DFT results

| formula | symmetry | case | functional | remark | direction-averaged in-plane stress σip (positive for tension) [GPa] |
|---|---|---|---|---|---|
| Sr2CuPd3P4 | P-4m2 | -3% biaxial strain in the (001) plane | PBEsol | - | -3.889 |
| C8H14O4 | P1 | +1% biaxial strain in the (010) plane | r²SCAN+D3(BJ) | - | 0.146 |
| trigonal ordered In₀.₂₅Ga₀.₃₇₅Al₀.₃₇₅As | P3m1 | -2.4% biaxial strain in the (10-10) plane, other dimensions held | PBEsol | - | -4.325 |
| orthorhombic CoPt₂Cu₃ | Pmmm | +1.5% biaxial strain in the (001) plane | PBEsol | - | 5.052 |
| trigonal Fe₂Co | P3̄m1 | -1.2% biaxial strain in the (0001) plane | r2SCAN | - | -5.299 |
| rhombohedral MnO | R3̄m | -3.6% biaxial strain in the (0001) plane | PBEsol | doubtful | -10.07 |
| hexagonal Sc₅Ge₃ | P6₃/mcm | -3% biaxial strain in the (0001) plane | r2SCAN | - | -8.330 |
| tetragonal ordered Hf₀.₅Zr₀.₅IrCoIn | P4̄m2 | -2.4% biaxial strain in the (001) plane | PBEsol | - | -2.395 |
| monoclinic HfS₂Br₂ | C2/m | +4.5% biaxial strain in the (001) plane | r²SCAN+D3(BJ) | - | 3.786 |
| trigonal HgAsSb | P3m1 | +2% biaxial strain in the (0001) plane | LDA | - | 1.319 |
| tetragonal SrMg₆Al₂ | P4/mmm | +1.5% biaxial strain in the (001) plane | vdW-DF-cx | - | 0.806 |
| tetragonal Ti₄NbCo₅ | P4/mmm | -1.6% biaxial strain in the (100) plane | PBEsol | - | -3.353 |
| XA-type Fe₂CoSi | - | +3% biaxial strain in the (001) plane, other dimensions held | r2SCAN | - | 11.31 |
| tetragonal Ta₂Co₂Al | P4/mbm | +3% biaxial strain in the (001) plane, other dimensions held | PBEsol | - | 11.99 |
| hexagonal YPdGa | P6̄2m | -2.4% biaxial strain in the (0001) plane | r²SCAN-L | - | -2.898 |
| tetragonal CoGaGe | P4/nmm | +2.4% biaxial strain in the (001) plane | PBEsol | - | 5.381 |